DFT results

Calculations on cubic perovskite PbSnO3 (Pm-3m) with r²SCAN+rVV10 (remark: doubtful) yield a hole mass (harmonic mean over directions) of 1.416 m_e.
With mBJ, we obtain for Ba3MgTa2S9 (P-3m1) a hole mass (harmonic mean over directions) of 0.667 m_e.
Calculations on Li5HF4 (R-3m) (+1.5% biaxial strain in the (0001) plane) with r2SCAN meta-GGA yield a hole mass (harmonic mean over directions) of 1.649 m_e, an energy relative to the unstrained cell of 1.320 meV/atom and a mean in-plane stress, positive in tension of 2.527 GPa.
With r²SCAN+D3(BJ), we obtain for chrysene (C18H12) (under 0.5 GPa pressure) a hole mass (harmonic mean over directions) of 1.769 m_e.
Calculations on AgCuAl2S4 (I-42m) (biaxial ε_∥ = +0.5%, (001) plane) with SCAN yield a hole mass (harmonic mean over directions) of 0.739 m_e.
With r²SCAN+rVV10, we obtain for Ba3ZrTi2O9 (Amm2) (at 6 GPa) (remark: doubtful) a hole mass (harmonic mean over directions) of 1.377 m_e.
Calculations on PbGe7SeTe7 (Cm) with r2SCAN meta-GGA yield a hole mass (harmonic mean over directions) of 0.229 m_e.
With r²SCAN+D3(BJ), we obtain for C12H10CuN12 (P-1) (biaxial ε_∥ = +0.75%, (001) plane) (remark: doubtful) a hole mass (harmonic mean over directions) of 3.024 m_e.
With r²SCAN+D3(BJ), we obtain for CaSbS3 (R-3) a hole mass (harmonic mean over directions) of 1.849 m_e.
With DFT (PBEsol), we obtain for In3VO4 (Imm2) a hole mass (harmonic mean over directions) of 0.373 m_e.
With DFT (PBEsol), we obtain for AgAlSTe (P1) (P1 site ordering, fraction of unlike pairs = 58%) a hole mass (harmonic mean over directions) of 0.445 m_e and an energy relative to the I212121 order of 1.001 meV/atom.
With r2SCAN meta-GGA, we obtain for chalcopyrite magnesium germanium arsenide (biaxial ε_∥ = +2.4%, (100) plane) a hole mass (harmonic mean over directions) of 0.192 m_e, an energy relative to the unstrained cell of 7.127 meV/atom and a mean in-plane stress, positive in tension of 1.911 GPa.
Calculations on MgZnSn2O6 (R3) with r2SCAN meta-GGA yield a hole mass (harmonic mean over directions) of 1.876 m_e.
Calculations on rhombohedral LaAlO3 (R-3c) (+4.5% shear strain between [0001] and [11-20]) with TASK yield a hole mass (harmonic mean over directions) of 1.430 m_e and a median energy of the optical transitions of 10.86 eV.
Calculations on PbMg2Se3 (P21/m) with DFT (PBEsol) yield a hole mass (harmonic mean over directions) of 0.597 m_e.
With DFT (PBEsol), we obtain for Mg2SeS (P-4m2) (ε_[100] = -3%, uniaxial) (remark: doubtful) a hole mass (harmonic mean over directions) of 0.565 m_e.
With DFT-LDA, we obtain for C22H12O2 (P1) a hole mass (harmonic mean over directions) of 3.563 m_e.
With rVV10, we obtain for C8H26Al2N4 (P-1) (biaxial ε_∥ = +2%, (001) plane) (remark: doubtful) a hole mass (harmonic mean over directions) of 3.253 m_e.
Calculations on MgZn6Se5Te2 (R3m) (biaxial ε_∥ = +1.6%, (0001) plane) with DFT (PBEsol) (remark: doubtful: the gap is so narrow that the bands may be inverted) yield a hole mass (harmonic mean over directions) of 0.293 m_e.
Calculations on ZrTi2Pt3Si3 (P3m1) (biaxial ε_∥ = +2%, (0001) plane) with r2SCAN meta-GGA yield a hole mass (harmonic mean over directions) of 0.600 m_e, an energy relative to the unstrained cell of 13.27 meV/atom and a mean in-plane stress, positive in tension of 6.019 GPa.
With DFT (PBEsol), we obtain for Mo2OsTe4 (P-1) (remark: doubtful: the gap is so narrow that the bands may be inverted) a hole mass (harmonic mean over directions) of 0.562 m_e.
With r2SCAN meta-GGA, we obtain for silane (SiH4) (I-43m) (under 1 GPa pressure) a hole mass (harmonic mean over directions) of 1.113 m_e.
Calculations on fcc argon (Fm-3m) with r2SCAN meta-GGA (remark: doubtful) yield a hole mass (harmonic mean over directions) of 3.552 m_e.
Calculations on HgMnCl6 (C2/m) with r²SCAN+rVV10 yield a hole mass (harmonic mean over directions) of 1.066 m_e and a largest spin moment on one atom of 3.061 μB.